Simulation summary

CaSnTeO6 (P312, trigonal) by HSE06 -> formation energy -1.79 eV per atom
RuAsO4 (Cmmm, orthorhombic) by r²SCAN -> formation energy -1.11 eV per atom
BaAg2GeSe4 (I222) by r2SCAN+rVV10 -> formation energy -0.84 eV per atom
MnF4 (I-42d) by r2SCAN+U -> formation energy -2.41 eV per atom; vs experiment: MnF4 (phase not stated): formation enthalpy -1108 kJ/mol (298 K)
BaCaP (Pnma, orthorhombic) by r²SCAN -> formation energy -0.99 eV per atom
LaAlSi2 (P-3m1) by GGA-PBEsol -> formation energy -0.55 eV per atom
KPdTlAs2 (Cmcm, orthorhombic) by r2SCAN+rVV10 -> formation energy -0.37 eV per atom
Ta2PdGe2 (I4/mmm, tetragonal) by r²SCAN -> formation energy 0.18 eV per atom
CaGe3Te4 (Pm-3m) by r2SCAN+rVV10 -> formation energy -0.45 eV per atom
Fe4GaB4 (Immm, orthorhombic) by r²SCAN -> formation energy -0.19 eV per atom
Ti3In (Pm-3m, cubic) by r²SCAN -> formation energy -0.19 eV per atom
In2TiS2 (P-3m1) by r2SCAN+rVV10 -> formation energy -0.95 eV per atom